DFT results

PBEsol run on InLaY₂ (P4/mmm, tetragonal) finished: elastic Debye temperature = 227.8 K
r2SCAN run on Ag4SSe (P4mm) finished: hole mass (harmonic mean over directions) = 0.400 m_e
rVV10 run on ZrSn2S2Se4 (P-3m1) (remark: without LO-TO splitting) finished: highest zone-center phonon = 300 cm-1
LDA run on Na₂PRbS₄ (I4̄2m, tetragonal) finished: hole mass (harmonic mean over directions) = 1.652 m_e
SCAN run on Cd₅MgS₄Se₂ (Pmm2, orthorhombic) (remark: doubtful: it includes the strain energy of another functional's geometry) finished: formation energy = -0.90 eV/atom
PET-OMat-S (machine-learned potential) run on Co₃Ni₂Pt₃ (Fmmm, orthorhombic) finished: shear modulus (Hill average) = 100.8 GPa, Young's modulus (Hill average) = 257.2 GPa, highest zone-centre vibration of the computed cell = 252.9 cm⁻¹, Poisson's ratio (Hill average) = 0.275, longitudinal speed of sound in a polycrystal = 4.784 km/s, transverse speed of sound in a polycrystal = 2.664 km/s
rev-vdW-DF2 run on Ag3InSb2 (I4/mmm) finished: formation energy = 0.13 eV/atom
MACE-MPA-0 (machine-learned potential) run on F₆Li₂MoNa (R3̄, rhombohedral), +1.5% axial strain in the [0001] direction finished: lowest optical phonon at the zone centre (negative if imaginary) = 107.9 cm⁻¹
EAM (force field) run on Co₂PdPt₅ (I4/mmm, tetragonal), +2.4% axial strain in the [001] direction finished: lowest optical phonon at the zone centre (negative if imaginary) = 61.51 cm⁻¹
HSE06 run on ordered In₀.₈Ga₀.₂P₀.₈Sb₀.₂ (Imm2, orthorhombic) finished: lattice constant a = 4.193 Å, lattice constant b = 4.195 Å, lattice constant c = 29.82 Å, density = 4.905 g/cm³, mean distance to the nearest neighbour = 2.545 Å, shortest distance from Sb to its first shell of neighbours = 2.754 Å
r2SCAN run on ordered Mg₀.₅Cd₀.₅Al₂O₄ (F4̄3m, cubic) finished: calculated smallest direct gap = 4.333 eV
PBEsol run on ordered Ga₀.₈Al₀.₂N (I4̄, tetragonal) finished: static dielectric constant = 10.0
PBEsol run on AgCoPtSc (Pmmm, orthorhombic) finished: density of states within about 0.4 eV of the Fermi level = 0.781 states/eV per atom, spin polarisation near the Fermi level = -74.15 %, highest zone-centre vibration of the computed cell = 274.3 cm⁻¹, largest spin moment on one atom = 0.946 μB
PBEsol run on Hf₂MoN₆Ti₃ (P3̄m1, trigonal) finished: volume = 10.1 Å³/atom
LAK run on Cu₂IrZn (I4/mmm, tetragonal) finished: density of states within about 0.2 eV of the Fermi level = 0.557 states/eV per atom, mean Fermi velocity = 4.348 10⁵ m/s
DD-r2SCANH+SOC run on CuLu₃O₆ (P1̄, triclinic), +3% axial strain in the [100] direction finished: calculated band gap = 2.31 eV
HSE06 run on Al4PBiSb2 (P-4m2) (remark: without LO-TO splitting) finished: highest zone-center phonon = 384 cm-1
PBE0 run on CdPb₂Se₄Sn (Pm, monoclinic), with the lattice vectors of Pb₂SnZnSe₄ finished: calculated band gap = 2.05 eV
TPSSh run on ScRhTe (F-43m) finished: calculated smallest direct gap = 1.009 eV
PBEsol run on hexagonal close-packed Ti, sheared by +4.5% between the [112̄0] and [11̄00] axes (remark: doubtful: differences from other cells or methods may come from unequal k-meshes, smearings or other settings; without LO-TO splitting) finished: highest zone-center phonon = 187 cm-1
mBEEF run on chalcostibite CuS₂Sb (remark: doubtful: it includes the strain energy of another functional's geometry) finished: formation energy = -0.24 eV/atom [expt.: formation enthalpy -119 kJ/mol, or -0.308 eV/atom (298 K, EMF)]
SOGGA run on AgAlSeTe (I2₁2₁2₁, orthorhombic) finished: hole mass (harmonic mean over directions) = 0.313 m_e
r2SCAN run on Bi₃O₄Se₂Y (Amm2, orthorhombic) finished: lattice constant a = 5.473 Å, lattice constant b = 5.473 Å, lattice constant c = 12.24 Å, density = 8.495 g/cm³, mean distance to the nearest neighbour = 2.464 Å, shortest distance from Se to its first shell of neighbours = 3.190 Å
PET-MAD-S 1.6 (machine-learned potential) run on AgAuCu₂ (Pmmm, orthorhombic) finished: formation energy = 0.03 eV/atom
PBEsol run on Ga₂InN₄Y (I4̄, tetragonal), (001) in-plane biaxial strain of -3.6% finished: energy relative to the unstrained cell = 15.47 meV/atom, mean in-plane stress, positive in tension = -5.314 GPa
r2SCAN run on ordered Sn₀.₂₅Si₀.₂₅Ge₀.₅ (Pmm2, orthorhombic), 1.5 GPa finished: longest distance from Si to its first shell of neighbours = 2.560 Å, change in volume = -2.106 %
OFR2 run on IrLaZn (P6̄m2, hexagonal) finished: volume = 21.4 Å³/atom
LDA run on Cd₂GeSe₄ (I4̄2m, tetragonal), (001) in-plane biaxial strain of +0.8% finished: calculated band gap = 1.20 eV
r2SCAN run on NbO₄Sb (I4₁/a, tetragonal) finished: density = 6.080 g/cm³, mean distance to the nearest neighbour = 1.960 Å, lattice constant a = 5.241 Å, lattice constant c = 11.09 Å, mean distance from Sb to its 8 nearest neighbours = 2.386 Å [expt.: NbO4Sb (stibiocolumbite, Pna21): density 5.68 g/cm³]
PBEsol run on ordered Ba₀.₂Ca₀.₈O (C2/m, monoclinic) finished: bulk modulus = 98 GPa
PBEsol run on Al₈NP₇ (P4̄m2, tetragonal) finished: electron effective mass = 0.27 m_e
PBEsol run on wurtzite BeS, 3 GPa finished: calculated smallest direct gap = 5.021 eV